DFT results

compound & system & method & remark & integrated IR absorption intensity per cell, polarised along the surface normal [km/mol] \\
\hline
hydroxylated α-cristobalite SiO₂(101) (single silanols, 4.9 OH/nm²) & band of the Si-O stretch of OH bonded to Si (mixed with the bend of OH bonded to Si; motion of the slab's own bonds; the higher in wavenumber of 2 such; 2 modes per cell) at the reacting site after the step O-H* + Hf(MeCp)2Me(OMe) → O-Hf(MeCp)2Me* + MeOH, 1.6 nm² cell & rev-vdW-DF2 & not checked against measurements; the product may have lower forms & 3.0 \\